With rev-vdW-DF2, we obtain for the reaction Ru(chd)(CO)2* → Ru(chd)(CO)* + CO* on Ru(10-11) (chd: 1,3-cyclohexadiene) (remark: this method missed its lab check; no saddle was found on the path) an E_a along the proposed path (from the adsorbed reactant) of 0.21 eV.